| crystal | symmetry | theory | result |
|---|---|---|---|
| Au2PtZn | P4/mmm | r²SCAN | electron occupation of the 5d subshell per platinum atom 9.3; DOS-weighted average of E − E_F over occupied Pt 5d states -2.94 eV; electron occupation of the 5d subshell per gold atom 9.7; DOS-weighted average of E − E_F over occupied Au 5d states -4.77 eV; electron occupation of the 3d subshell per zinc atom 10; DOS-weighted average of E − E_F over occupied Zn 3d states -7.53 eV |
| WFeRuZn | F-43m | r²SCAN | electron occupation of the 3d subshell per zinc atom 9.9; DOS-weighted average of E − E_F over occupied Zn 3d states -7.38 eV |